DFT results

crystal; system; functional; remark; depth of the thermodynamic transition level ε(+2/0) below the CBM, using the most stable site for each charge [eV]
amorphous InGaZnO4 with an O vacancy; 168-atom sample no. 4; HSE06 (relaxed in HSE06); "a learned potential made the glass; not checked against measurements; the RPA puts such levels lower in energy"; -0.21